With HISS, we obtain for a neutral Al vacancy in W5AlN6 in P3m1 (48-atom cell) a density of states within about 0.4 eV of the Fermi level of 0.414 states/eV per atom. With SCAN+rVV10, we obtain for zirconium at the titanium position (ZrTi) in Sn3Ir2Ti3 in No. 189 (1 in every 9 substituted) a density of states within about 0.4 eV of the Fermi level of 0.666 states/eV per atom. With DFT (PBEsol), we obtain for tin at the gallium position (SnGa) in GaTa5Si2 in No. 69 (1 in every 4 substituted) a density of states within about 0.4 eV of the Fermi level of 0.308 states/eV per atom. Calculations on W substituting for Mo in TiMoC in I41md (1 in 10) with MN15-L yield a density of states within about 0.4 eV of the Fermi level of 0.599 states/eV per atom. With DFT (PBEsol), we obtain for tungsten at the zirconium position (WZr) in Nb2Zr4C3N3 in No. 12 (1 in every 12 substituted) a density of states within about 0.4 eV of the Fermi level of 0.293 states/eV per atom. With r2SCAN+SOC, we obtain for W5Mo3 in Pmm2 a density of states within about 0.4 eV of the Fermi level of 0.475 states/eV per atom. Calculations on AmSb in R-3m with PBEsol+SOC yield a density of states within about 0.4 eV of the Fermi level of 1.987 states/eV per atom, a largest spin moment on one atom of 5.952 μB and a largest orbital moment on one atom, in size of 1.081 μB. With DFT (r2SCAN), we obtain for scandium at the zirconium position (ScZr) in GaPtZr in No. 190 (1 in every 12 substituted) a density of states within about 0.4 eV of the Fermi level of 0.358 states/eV per atom. With rVV10, we obtain for a neutral S vacancy (site 3 of 5) in HfTi4S10 in P-3m1 (45-atom cell) a density of states within about 0.4 eV of the Fermi level of 0.382 states/eV per atom. With r2SCAN+D4, we obtain for BaTeSe in No. 44 a density of states within about 0.4 eV of the Fermi level of 0.157 states/eV per atom. Calculations on carbon at the selenium position (CSe) in Zr3Se2 in No. 139 (doped with 6.25% carbon) with HISS yield a density of states within about 0.4 eV of the Fermi level of 0.285 states/eV per atom. Calculations on La substituting for Ca (next to 4 Ca and 12 Pd) in BaCa3Pd8 in P3m1 (1 in 9) with hybrid DFT (HSE06) yield a density of states within about 0.4 eV of the Fermi level of 0.254 states/eV per atom. Calculations on gold at the silver position (AuAg) in Ga2AgSe4 in No. 111 (1 in every 4 substituted) with DFT (LDA) yield a density of states within about 0.4 eV of the Fermi level of 0.426 states/eV per atom. With DFT (r2SCAN), we obtain for Nb4Ta4AsP7 in No. 8 a density of states within about 0.4 eV of the Fermi level of 0.185 states/eV per atom. Calculations on VW3S4Se4 in No. 8 with DFT (r2SCAN) yield a density of states within about 0.4 eV of the Fermi level of 0.287 states/eV per atom. With r2SCAN+SOC, we obtain for ZnRu2V in No. 71 a density of states within about 0.4 eV of the Fermi level of 0.787 states/eV per atom.